Simulation summary

the FeCo2B (120) surface (space group Pnma, No. 62) was studied in r²SCAN, where its workfunction equals 4.50 eV.

Within r²SCAN, the VPdAu (110) surface (space group Imm2, No. 44) is found to have a workfunction of 4.46 eV.